First-principles data

We ran r2SCAN on monoclinic Ag3ReBr2F6 (C2/m) and found that its silver 4d occupation number per atom is 9.9, its barycentre of the filled part of the Ag 4d band referenced to the valence band edge Ev is -2.34 eV, its rhenium 5d occupation number per atom is 4.0, its barycentre of the filled part of the Re 5d band referenced to the valence band edge Ev is -5.09 eV, its bromine 4p occupation number per atom is 5.5 and its barycentre of the filled part of the Br 4p band referenced to the valence band edge Ev is -2.88 eV.
When NaPmS2 (R-3m) is calculated with r2SCAN shifted to the HSE06 gap, the refractive index n (λ → ∞) is 2.23, the clamped-ion dielectric permittivity ε(∞) is 4.99, the refractive index at 589 nm is 2.35, the Δn(λ → ∞) is 0.122, the optical anisotropy Δn (589 nm) is 0.151 and the νd is 14.
We ran r2SCAN+rVV10 on monoclinic C10H8N2O4 (P2_1) and found that its effective electron mass in the b direction is 8.2 mₑ, its electron effective mass along a direction 2° from [100] is 9.6 mₑ and its electron effective mass in a direction tilted 2 degrees from the perpendicular to the ab plane is 46 mₑ.
When BaBi2Sb (C2/m) is calculated with r2SCAN+rVV10, the wavelength of the dip in reflectivity is 540 nm and the dip reflectivity R_dip is 53 %.